EuAuSn (space group Imm2) by r²SCAN → product of resistivity and electron mean free path along the least favourable axis 123 ×10⁻¹⁶ Ω m²
Sc2Ni9Sn (space group P4/mmm) by r²SCAN → 3d-projected electron count per Sc site in the occupied bands 2.1, barycentre of the filled part of the Sc 3d band referenced to the Fermi energy -2.52 eV, 3d-projected electron count per Ni site in the occupied bands 8.9, barycentre of the filled part of the Ni 3d band referenced to the Fermi energy -1.83 eV, 5s-projected electron count per Sn site in the occupied bands 1.5, barycentre of the filled part of the Sn 5s band referenced to the Fermi energy -8.55 eV
CsAmTe2 (space group R-3m) by r²SCAN+rVV10 → interband ε2 averaged over 800–2500 nm 1.8
Rb2SrPu2O7 (space group Aem2) by r²SCAN+U → 4p-projected electron count per Rb site in the occupied bands 5.9, rubidium 4p band centre (filled states only, valence band top at zero) -9.88 eV, 6d-projected electron count per Pu site in the occupied bands 1.6, plutonium 6d band centre (filled states only, valence band top at zero) -3.23 eV, 5f-projected electron count per Pu site in the occupied bands 4.7, plutonium 5f band centre (filled states only, valence band top at zero) -1.70 eV
C10H6Br6HgN2 (space group C2/m) by r²SCAN+rVV10 → heat of formation -0.01 eV atom⁻¹
ScTa4Mn5 (space group P4/mmm) by r²SCAN → magnetization 0.38 T, electron spin polarisation at εF -29 %
Ca2Ag3Zn4 (space group Fmmm) by r²SCAN → unsigned quadrupole coupling constant (QCC) of Zn 9.10 MHz, Zn NQR frequency ν_NQR (highest line) 2.52 MHz
RbNiPaSe3 (space group Cmcm) by r²SCAN+rVV10 → protactinium 5f band centre (filled states only, valence band top at zero) -1.67 eV, 4p-projected electron count per Se site in the occupied bands 4.5, selenium 4p band centre (filled states only, valence band top at zero) -3.53 eV